Simulation summary

TiO2 (anatase) ((001) biaxial strain, ε = +1.2%) was studied in DFT (r2SCAN), where its theoretical smallest direct gap equals 2.714 eV. As measured, unstrained TiO2 (anatase, I41/amd) has a smallest direct gap of 3.5 eV.
Within GLLB-SC, Al1 As1 In1 P1 (R3m, No. 160) (+2.25% shear, axes [1-100] and [0001]) is found to have a theoretical band gap of 1.48 eV.